compound; space group; system; functional; remark; result; expt.
Ti₂VS₂Se₄; P3m1, #156; -; DFT-LDA; -; "density of states within about 0.2 eV of the Fermi level 0.455 states/eV per atom; spin polarisation near the Fermi level 5.44 %; largest spin moment on one atom 0.714 μB"; -
Ni₃Fe; C2/m, #12; -; DFT (PBE); -; "density of states within about 0.2 eV of the Fermi level 1.222 states/eV per atom; mean Fermi velocity 2.509 10⁵ m/s; spin polarisation near the Fermi level -73.47 %; largest spin moment on one atom 2.722 μB"; Fe0.25Ni0.75 (Pm-3m): ordered moment = 3.1 μB (single crystal, for Fe, 300 K, atomically ordered, neutron scattering)
Ni₆SiSe₂; I4mm, #107; -; r2SCAN+rVV10; -; density of states within about 0.2 eV of the Fermi level 0.545 states/eV per atom; -
Hf4CdAlC2; P-6m2; on the lattice of Ti4CdAlC2; DFT (PBE); -; density of states within about 0.2 eV of the Fermi level 0.508 states/eV per atom; -
Ta₄VC₅; C2/m, #12; under 9 GPa; r2SCAN meta-GGA; -; density of states within about 0.2 eV of the Fermi level 0.326 states/eV per atom; -
PtNiSi₂; Pmn2₁, #31; -3.6% (010) biaxial strain; DFT (PBEsol); -; density of states within about 0.2 eV of the Fermi level 0.283 states/eV per atom; -
CoFe; Pm-3m, #221; -; DFT (PBEsol); -; "density of states within about 0.2 eV of the Fermi level 0.753 states/eV per atom; mean Fermi velocity 3.319 10⁵ m/s; spin polarisation near the Fermi level -64.68 %; shear modulus (Hill average) 99.10 GPa; Young's modulus (Hill average) 258.0 GPa; elastic constant C11 292.1 GPa"; -
TaOS; Cmmm; on the lattice of TaOSe; DFT (PBE); -; density of states within about 0.2 eV of the Fermi level 0.531 states/eV per atom; -
TaNbN2; Pmma; +1% uniaxial strain along [010], other dimensions held; vdW-DF; -; density of states within about 0.2 eV of the Fermi level 0.183 states/eV per atom; -
NbWO₅; Amm2, #38; constrained to the RuWO₅ lattice; r2SCAN meta-GGA; -; density of states within about 0.2 eV of the Fermi level 0.354 states/eV per atom; -
NbTi₃Si₄; Pmmm, #47; +1.5% (001) biaxial strain, out-of-plane dimension fixed; DFT (PBEsol); -; "density of states within about 0.2 eV of the Fermi level 0.621 states/eV per atom; energy relative to the unstrained cell 5.445 meV/atom; mean in-plane stress, positive in tension 4.157 GPa"; -
CdHgBiF; P-6m2, #187; -; DFT-LDA; -; "density of states within about 0.2 eV of the Fermi level 0.239 states/eV per atom; mean Fermi velocity 6.217 10⁵ m/s"; -
AgInSn₂; P-6m2, #187; -; DFT (PBEsol); doubtful; density of states within about 0.2 eV of the Fermi level 0.433 states/eV per atom; -
LaNiAsO; P4/nmm, #129; under 4 GPa; DFT (PBEsol); -; density of states within about 0.2 eV of the Fermi level 0.412 states/eV per atom; -
PbHfNP; -; sheet, +1.5% biaxial strain in its plane; DFT (PBEsol); -; density of states within about 0.2 eV of the Fermi level 0.272 states/eV per atom; -
bcc W; -; +1.5% (110) biaxial strain, out-of-plane dimension fixed; DFT (PBE); -; "density of states within about 0.2 eV of the Fermi level 0.458 states/eV per atom; mean Fermi velocity 7.759 10⁵ m/s; energy relative to the unstrained cell 13.61 meV/atom; mean in-plane stress, positive in tension 9.863 GPa"; -
Ni; Fm-3m; -; revTPSS; -; "density of states within about 0.2 eV of the Fermi level 1.451 states/eV per atom; mean Fermi velocity 3.129 10⁵ m/s; spin polarisation near the Fermi level -77.15 %; shear modulus (Hill average) 114.6 GPa; Young's modulus (Hill average) 297.0 GPa; elastic constant C11 335.1 GPa"; shear modulus = 80 GPa, Young's modulus = 207 GPa (fcc, average), C11 = 250 GPa (single crystal, 298 K, demagnetised)
SrLaCuO₄; I4mm, #107; -1.5% (001) biaxial strain; DFT (PBEsol); -; "density of states within about 0.2 eV of the Fermi level 0.292 states/eV per atom; energy relative to the unstrained cell 4.442 meV/atom; mean in-plane stress, positive in tension -3.249 GPa"; -
Fe2CuNi5; Pmmm; -0.5% biaxial strain in the (001) plane; r2SCAN meta-GGA; -; "density of states within about 0.2 eV of the Fermi level 0.531 states/eV per atom; spin polarisation near the Fermi level -49.96 %; largest spin moment on one atom 3.220 μB"; -
CoAg; Pm-3m, #221; -; DFT (PBE); -; "density of states within about 0.2 eV of the Fermi level 1.285 states/eV per atom; mean Fermi velocity 2.981 10⁵ m/s; spin polarisation near the Fermi level -74.46 %; largest spin moment on one atom 1.745 μB; energy relative to the Cmmm structure 66.61 meV/atom"; -
HfMoS2Te2; P3m1; -; DFT (PBEsol); -; density of states within about 0.2 eV of the Fermi level 0.409 states/eV per atom; -
LuFeAl₂O₆; P4/mmm, #123; under 2.5 GPa; DFT (PBE); -; "density of states within about 0.2 eV of the Fermi level 0.197 states/eV per atom; spin polarisation near the Fermi level -69.37 %; largest spin moment on one atom 3.786 μB"; -
TaNb₂N₃; P-6m2, #187; +1.5% (0001) biaxial strain; DFT (PBEsol); -; "density of states within about 0.2 eV of the Fermi level 0.103 states/eV per atom; energy relative to the unstrained cell 11.29 meV/atom; mean in-plane stress, positive in tension 11.19 GPa"; -
RuNiGe4; R-3m; -; DFT (PBE); -; density of states within about 0.2 eV of the Fermi level 0.517 states/eV per atom; -
Cu₃Co; Fm-3m, #225; constrained to the Cu₃Al lattice; r2SCAN meta-GGA; -; "density of states within about 0.2 eV of the Fermi level 0.431 states/eV per atom; mean Fermi velocity 7.744 10⁵ m/s; spin polarisation near the Fermi level -31.47 %; largest spin moment on one atom 1.962 μB"; -
CdNTe₃; C2/m, #12; -; PBE+D3(BJ); -; density of states within about 0.2 eV of the Fermi level 0.492 states/eV per atom; -
PbRuP₂; R3m, #160; -; revTPSS; -; "density of states within about 0.2 eV of the Fermi level 0.654 states/eV per atom; mean Fermi velocity 4.630 10⁵ m/s"; -
Mn₂Cu₃; I4/mmm, #139; uniaxial strain ∥ [100]: +1%, transverse dimensions constant; DFT (PBEsol); -; "density of states within about 0.2 eV of the Fermi level 0.620 states/eV per atom; spin polarisation near the Fermi level -41.17 %; largest spin moment on one atom 3.474 μB; energy relative to the unstrained cell 0.322 meV/atom; uniaxial stress, positive in tension 1.407 GPa"; -
HfVTiO₆; P3m1, #156; under 5 GPa; r2SCAN meta-GGA; -; "density of states within about 0.2 eV of the Fermi level 0.269 states/eV per atom; spin polarisation near the Fermi level 100 %; largest spin moment on one atom 1.079 μB"; -
Ni₃Co₃Sn₂; Pmm2, #25; -; DFT (PBEsol); -; "density of states within about 0.2 eV of the Fermi level 1.331 states/eV per atom; spin polarisation near the Fermi level -60.97 %; largest spin moment on one atom 1.211 μB"; -
VWS₂Se₂; -; ultrathin sheet; rSCAN; -; density of states within about 0.2 eV of the Fermi level 0.575 states/eV per atom; -
WSe₃; P4/nmm, #129; -; r2SCAN+rVV10; doubtful; density of states within about 0.2 eV of the Fermi level 0.297 states/eV per atom; -